Calculated properties

Ta8Ag in I4/mmm
functional: optPBE-vdW
density of states N(E) averaged over approximately E_F ± 0.2 eV: 0.922 states/eV per atom

Sc2NiSb in No. 38
functional: AM05
density of states N(E) averaged over approximately E_F ± 0.2 eV: 0.681 states/eV per atom
⟨v_F⟩: 2.711 10⁵ m/s